DFT results

According to HSE06, Nb3FeRh2 (space group P4/mmm) (remark: doubtful; without LO-TO splitting) has a highest phonon wavenumber at q = 0 (without LO–TO splitting) of 279 cm^-1.

At the rVV10 level, BaGaAlSe4 (space group P4/nbm) (+0.75% biaxial strain in the (001) plane) (remark: without LO-TO splitting) shows a highest phonon wavenumber at q = 0 (without LO–TO splitting) of 368 cm^-1.

According to PBEsol, Ti2AuB2 (space group Cmmm) (remark: without LO-TO splitting) has a highest phonon wavenumber at q = 0 (without LO–TO splitting) of 841 cm^-1.

At the PBEsol level, In3GaSbAs3 (space group Amm2) (remark: without LO-TO splitting) shows a highest phonon wavenumber at q = 0 (without LO–TO splitting) of 231 cm^-1.